When HfSn<sub>4</sub>Ti (space group I422) is calculated with r²SCAN (remark: doubtful: two programs disagree under PBEsol), the highest zone-centre vibration of the computed cell is 241.2 cm⁻¹.